Computed values

compound & functional & remark & Schottky barrier height for electrons [eV] & Schottky barrier height for holes [eV] \\
\hline
P4/nmm HfSiS (001)/R-3m KErS2 (10-14) interface & r²SCAN+rVV10 with HSE06 band edges & this method failed a lab check: a barrier's change between two metals on one substrate; 4f levels left out & 2.29 & 0.905 \\
Pnma Cr3C (011)/Pnma LaBO3 (100) interface & r²SCAN+rVV10 with HSE06 band edges & this method failed a lab check: a barrier's change between two metals on one substrate & 2.27 & 4.46 \\